Calculated properties

Task: estimate the r²SCAN+rVV10 result for the band of the symmetric N-H stretch of NH2 bonded to Ge (one mode per cell) at the reacting site after the step NH3(g) → NH2* + H* (at the two atoms of one dimer (bare Ge and bare Ge)) on otherwise H-covered Si(001)-2×1 (2.4 nm² cell) (remark: the product may have lower forms).
Answer: harmonic wavenumber 3471 cm-1, anharmonic wavenumber (Morse estimate) 3313 cm-1 and harmonic wavenumber with D in place of H 2508 cm-1

Q: What does GGA-PBEsol give for the band of the Si-O stretch of O bonded to Mo and Si (mixed with the symmetric Mo-O stretch of O bonded to Mo and Si; one mode per cell) at the reacting site after the step O-H* + O-MoCl4* → (O)2MoCl3* + HCl (earlier: MoCl5 binds at O-H and loses Cl as HCl) on a-SiO2 terminated by OH at an areal density of 4.1 nm⁻² (1.5 nm² cell) (remark: such values missed their lab check in r2SCAN+rVV10; one small patch, and a learned potential made the glass; the product may have lower forms)?
A: The harmonic wavenumber is 1030 cm-1.